Calculated properties

Formula  Space group  Theory  Remark  ΔE_f [eV per atom]
NiPtCu8  P4/m, no. 83  r²SCAN  -  -0.04
Ag6Au2TeSe3  R3, no. 146  r²SCAN+D4  doubtful: it includes the strain energy of another functional's geometry  -0.09
HfNbGe2  R-3m, no. 166  r²SCAN  -  -0.42
ordered Ga0.75Al0.25  Pm-3m, no. 221  LDA  -  0.05
ZrTiS4Br4  C2  LDA  -  -1.36
PbOsF6  R-3, no. 148  BEEF-vdW  doubtful: it includes the strain energy of another functional's geometry  -2.00
Ca2Mg2SnGe  Imma, no. 74  r²SCAN  -  -0.62
MgPb2Zn2Se5  I-4m2  LAK  doubtful: it includes the strain energy of another functional's geometry  -0.80
InGaAl2N4  Amm2, no. 38  PBEsol  -  -0.81
ordered Zn0.25Cd0.75Se  P-43m, no. 215  LDA  doubtful: it includes the strain energy of another functional's geometry  -0.55
YAl2InO6  R-3  mBEEF  -  -2.94
V2Ir3Mg  P4/mmm  HSE06  doubtful: it includes the strain energy of another functional's geometry  -0.56
ScAu2Sb  I4/mmm, no. 139  rev-vdW-DF2  doubtful: it includes the strain energy of another functional's geometry  -0.51
V4CrFe3  C2, no. 5  r²SCAN  -  0.11
Bi2S2Se  Immm, no. 71  PBEsol  -  -0.32
Y3Zr  Pm-3m, no. 221  PBEsol  -  0.10